{"formula": "am-SiO2 with a surface OH concentration of 4.1 per nm²", "case": "N atom (in C4H13N2Si; bonded to 2 C and Si; accepting an H bond from O) of the adsorbed product of the step O-H* + SiH(NMe2)3 → O-SiH(NMe2)2* + HNMe2, coverage = 0.69/nm2", "xc": "PBEsol ΔSCF on r2SCAN+rVV10 geometries", "remark": "not checked against measurements; one small patch, and a learned potential made the glass; the surface is metastable, as it has a lower form; the product may have lower forms", "core-level N 1s binding-energy shift (relative to N bonded to 2 C and Si in gaseous SiH(NMe2)3) [eV]": 0.82}